AlH(N(CH3)3) adsorbed on Cu(111)
functional: rev-vdW-DF2
remark: some starts fell apart, so it may be short-lived
shortest bond from adsorbate Al to surface Cu: 2.45 Å
Al-N bond length within the adsorbate: 2.11 Å
longest C-N bond length within the adsorbate: 1.49 Å
Al-H bond length within the adsorbate: 1.61 Å

AlH2I adsorbed on Al-terminated θ-CuAl2(001)
functional: rev-vdW-DF2
shortest bond from adsorbate Al to surface Cu: 2.52 Å
shortest bond from adsorbate Al to surface Al: 2.65 Å
shortest bond from adsorbate H to surface Al: 1.76 Å
shortest bond from adsorbate I to surface Al: 2.88 Å
longest Al-H bond length within the adsorbate: 1.78 Å
Al-I bond length within the adsorbate: 2.75 Å